A vacancy on N's site in wurtzite aluminum nitride in P63mc (charge +1, no free-carrier scattering, 1e20 defects/cm³, averaged over directions) was studied in PBEsol (partly with r2SCAN force constants) + T-matrix and Boltzmann transport (remark: the same calculation in r2SCAN missed its lab check on dopants that give free carriers; the defect's scattering is probably a little low; a lower structure may have been missed; this charge state may not be the stable one), where its lattice thermal conductivity reduction at 300 K equals 47 % and its additional thermal resistivity at 300 K equals 2.8 m K/kW.